Computed values

Tm2Te5 (Cmcm)
functional: r²SCAN+rVV10
interband ε2 (3 eV): 8.2
interband ε2 (5 eV): 12

trigonal Rh3Zn2Sn (#164)
functional: r2SCAN meta-GGA
interband ε2 (0.5 eV): 20
interband ε2 (0.75 eV): 17
interband ε2 (1 eV): 19
interband ε2 (1.25 eV): 23
interband ε2 (1.5 eV): 21
interband ε2 (2 eV): 19

La2MgCu3Ge4 (P-4m2)
functional: r2SCAN meta-GGA
interband ε2 (3 eV): 15
interband ε2 (5 eV): 8.0

BaPd6As2 (P4/mmm)
functional: r2SCAN meta-GGA
interband ε2 (0.5 eV): 47
interband ε2 (0.75 eV): 50
interband ε2 (1 eV): 36
interband ε2 (1.25 eV): 29
interband ε2 (1.5 eV): 28
interband ε2 (2 eV): 20

Ba2Pt3CuSn4 (P-4m2)
functional: r2SCAN meta-GGA
interband ε2 (3 eV): 6.6
interband ε2 (5 eV): 8.1

hexagonal Zr4C3P (#194)
functional: r2SCAN meta-GGA
interband ε2 (3 eV): 13
interband ε2 (5 eV): 9.4

orthorhombic CuInGa (#47)
functional: r2SCAN meta-GGA
interband ε2 (3 eV): 12
interband ε2 (5 eV): 4.7

tetragonal CaVRh2 (#123)
functional: r2SCAN meta-GGA
interband ε2 (0.5 eV): 56
interband ε2 (0.75 eV): 41
interband ε2 (1 eV): 32
interband ε2 (1.25 eV): 29
interband ε2 (1.5 eV): 24
interband ε2 (2 eV): 29